GGA-PBE predicts that Ga2LaYO6 in R32 (remark: doubtful) has a hole eff. mass (directional harmonic avg.) of 1.705 m0.
r²SCAN predicts that Cs$_3$SbAsI$_9$ in No. 156 has a hole eff. mass (directional harmonic avg.) of 1.132 m0 and a mixing enthalpy with respect to P-3m1 Cs$_3$Sb$_2$I$_9$ and P-3m1 Cs$_3$As$_2$I$_9$ of -1.548 meV atom⁻¹.
GGA-PBEsol predicts that ScTaO4 in I-4m2 (remark: doubtful) has a hole eff. mass (directional harmonic avg.) of 1.740 m0.
GGA-PBE gives ordered CsIn$_{0.5}$Al$_{0.5}$Br$_{0.5}$Cl$_{2.5}$ in No. 107 (remark: doubtful) a hole eff. mass (directional harmonic avg.) of 1.116 m0.
r²SCAN gives ordered AlTa$_{0.5}$Nb$_{0.5}$O$_4$ in No. 65 a hole eff. mass (directional harmonic avg.) of 1.633 m0 and a mixing enthalpy with respect to Cmmm AlNbO$_4$ and Cmmm AlTaO$_4$ of 0.223 meV atom⁻¹.
r²SCAN gives Ba2ZrPbO6 in P4/mmm (remark: doubtful) a hole eff. mass (directional harmonic avg.) of 0.674 m0.
DFT-LDA gives ordered Ta$_{0.5}$Nb$_{0.5}$VSe$_5$ in No. 8 (remark: doubtful: the gap is so narrow that the bands may be inverted) a hole eff. mass (directional harmonic avg.) of 1.586 m0.
GGA-PBEsol predicts that Sc$_4$AlInN$_6$ in No. 8 has a hole eff. mass (directional harmonic avg.) of 0.327 m0 and a mixing enthalpy with respect to C2/m Sc$_2$InN$_3$ and C2/m Sc$_2$AlN$_3$ of 0.809 meV atom⁻¹.
vdW-DF-cx predicts that a 2D sheet of gold(I) bromide in No. 138 (N = 3 layers) (remark: doubtful) has a hole eff. mass (directional harmonic avg.) of 0.501 m0.
r²SCAN predicts that MoSeTe in Cm has a hole eff. mass (directional harmonic avg.) of 1.371 m0.
PBEsol+U predicts that ordered SrHf$_{0.5}$Zr$_{0.5}$O$_3$ in No. 127 (remark: doubtful) has a hole eff. mass (directional harmonic avg.) of 2.568 m0.
RPBE predicts that Al$_2$B$_4$P$_5$N in No. 21 has a hole eff. mass (directional harmonic avg.) of 0.419 m0.